DFT results

Calculations on a (100) film of BaAgCuSb2 (about 7 Å thick (on the ordered crystal's own axes), with Li for the outermost Cu) with DFT-PBEsol yield a density of states N(E) averaged over approximately EF ± 0.2 eV of 0.471 states/eV per atom.
With r2SCAN+SOC, we obtain for a neutral Hg-on-Cd antisite (site 2 of 4) in monoclinic Cd4HgMgS6 in Cm (relative to the pure elements, supercell of 36 atoms) (remark: doubtful: it includes the strain energy of another functional's geometry) a defect formation energy of 1.2 eV.
Calculations on a neutral Zn-on-Pt antisite (8-fold site) in tetragonal InLa2Pt3Zn4 in P-4m2 (relative to the pure elements, supercell of 30 atoms) with DFT-PBEsol yield a defect formation energy of 0.9 eV.
Calculations on a neutral Mg interstitial in rhombohedral Mg3N8Ta3Ti in R-3m (supercell of 30 atoms) with DFT-r2SCAN yield a max. displacement of host atoms of 0.090 Å.
Calculations on an orthorhombic Ag5Au6In(001) slab in Immm (6.1-Å-thick slab) with DFT-r2SCAN yield a ⟨dNN⟩ of 2.876 Å, a film thickness measured between the outermost atomic centers of 4.296 Å and a shortest interatomic contact of 2.845 Å.
With DFT-r2SCAN, we obtain for rhombohedral CSi7Sn2 in R3m an E_form of 0.2 eV/atom.
Calculations on a neutral Pt vacancy in monoclinic Cu3Pt2 in C2/m (30-site supercell, μ_Pt at the Pt-rich limit) with DFT-PBEsol yield a defect formation energy of 1.4 eV.
Calculations on trigonal Ba2F14Sr2Zn3 in P3 with DFT-PBEsol (remark: doubtful) yield a hole effective mass (harmonic mean over directions) of 7.779 m_e.
Calculations on chalcopyrite zinc germanium arsenide with DFT-PBEsol yield a Hill-averaged shear modulus GH of 39.94 GPa, a VRH Young's modulus of 100.3 GPa, a C11 of 104.7 GPa, a C12 of 50.13 GPa, a C13 of 50.32 GPa and a C33 of 104.4 GPa.
Calculations on trigonal F6LiRbRu in P312 with DFT-PBEsol yield a V/N of 16 Å³ per atom.
Calculations on a neutral S vacancy (site 7 of 7) in monoclinic CdS7SeZn7 in Pm (relative to the pure elements, supercell of 32 atoms) with DFT-HSE06 yield a defect formation energy of 3.9 eV.
With DFT-HSE06, we obtain for a cotunnite-type manganese(II) fluoride(001) slab in Pnma (13.7-Å-thick slab) (remark: not the ground state) a ⟨dNN⟩ of 2.062 Å, a film thickness measured between the outermost atomic centers of 14.91 Å and a shortest interatomic contact of 2.060 Å.
With DFT-HSE06, we obtain for a substitutional P impurity at the C site (site 3 of 3) in monoclinic C4Mo5N4Ta3 in Cm (1 in every 8 substituted) a ΔE_sub of 1.1 eV.
With optB88-vdW, we obtain for a neutral Se interstitial in monoclinic Cd8Se7Te in Pm (relative to the pure elements, supercell of 32 atoms) (remark: doubtful: it includes the strain energy of another functional's geometry) a defect formation energy of 1.6 eV.
Calculations on a neutral Al-on-Cu antisite in AgCuAl6 in Fm-3m (32-atom cell, from the pure elements) with MACE-MPA-0 (machine-learned potential) yield a defect formation energy of 0.0 eV.
With DFT-r2SCAN, we obtain for a substitutional As impurity at the S site (site 2 of 6) in trigonal Cd5MgS6 in P3m1 (1 in every 18 substituted) a cell length a of 4.135 Å, a lattice constant c of 20.34 Å, an average bond length at the dopant site (4 nearest neighbors) of 2.590 Å and a relative change in volume per atom of 0.638 %.
Calculations on a substitutional In impurity at the Au site (site 3 of 4) in trigonal Au4Ga3Sb3 in P3m1 (1 in every 12 substituted) with AM05 yield a density of states N(E) averaged over approximately EF ± 0.4 eV of 0.382 states/eV per atom.
With DFT-HSE06, we obtain for a substitutional La impurity at the Sr site in tetragonal Al6SrZn2 in P4/mmm (1 in every 4 substituted) (remark: doubtful) a density of states N(E) averaged over approximately EF ± 0.4 eV of 0.353 states/eV per atom.
Calculations on a substitutional Mo impurity at the Hf site in monoclinic hafnium trisulfide (HfS3) in P21/m (1 in every 8 substituted) with vdW-DF3-opt1 (remark: doubtful: it includes the strain energy of another functional's geometry) yield a ΔE_sub of 3.5 eV.
Calculations on BaLaNi2As2 in P-3m1 with DFT-PBEsol yield a C33 of 122.6 GPa, a C44 of 38.70 GPa, a ν (Hill average) of 0.301, an isotropic aggregate VP of 4.410 km/s, a transverse elastic wave velocity in the polycrystal of 2.352 km/s and an elastic Debye temperature θD of 281.4 K.
Calculations on a rhombohedral Ni3Sn2(10-11) slab in R-3m (17.6-Å-thick slab) with HISS yield a work function φ of 4.6 eV.
With DFT-r2SCAN, we obtain for an orthorhombic CCr3(010) slab in Pnma (9.9-Å-thick slab) a work function φ of 4.2 eV.
Calculations on the (10-10) surface of ScV2B6 in P6/mmm (9.1 Å film) with DFT-HSE06 (remark: doubtful: it includes the strain energy of another functional's geometry) yield a surface energy σ of 4.2 J m⁻².
Calculations on orthorhombic AlBa6O12Sc3 in Amm2 with rigid-ion Morse (force field) yield a V/N of 16 Å³ per atom.
With GW (G₀W₀@r2SCAN), we obtain for orthorhombic As4Ga3In3P2 in C222 a calculated energy gap of 1.1 eV.
With DFT-r2SCAN, we obtain for a thin film exposing the (001) face of Ba3CuPd3 (thickness: approx. 15 Å, indexing: ordered cell, substitution: Zn for outermost Pd) a density of states N(E) averaged over approximately EF ± 0.2 eV of 0.631 states/eV per atom.
Calculations on a substitutional F impurity at the O site (site 3 of 3) in rhombohedral CuInO3 in R3m (1 in every 21 substituted) with DFT-r2SCAN yield a density of states N(E) averaged over approximately EF ± 0.4 eV of 0.403 states/eV per atom.
With rMS-RPBEl, we obtain for Zr3NbCu2 in P4/mmm (remark: doubtful: it includes the strain energy of another functional's geometry) an E_form of -0.1 eV/atom.
Calculations on Zn substituting for Cu in CoAg2Cu in Pmm2 (1 in 8) with MACE-MPA-0 (machine-learned potential) yield a ΔE_sub of -0.7 eV.
With DFT-PBEsol, we obtain for tetragonal Al4Ni3Rh in P4/mmm a density of states N(E) averaged over approximately EF ± 0.4 eV of 0.416 states/eV per atom.
Calculations on the (110) surface of LaCu2F6 in C2/m (11.1 Å film) with DFT-PBEsol yield a density of states N(E) averaged over approximately EF ± 0.2 eV of 0.437 states/eV per atom, a spin polarization near EF of -100 % and a maximum atom-resolved spin moment of 0.444 Bohr magnetons.
Calculations on the (10-10) surface of Mg2Ge in P-62m (18.5 Å film) with DFT-r2SCAN yield a ⟨dNN⟩ of 2.718 Å, a film thickness measured between the outermost atomic centers of 16.78 Å and a shortest interatomic contact of 2.584 Å.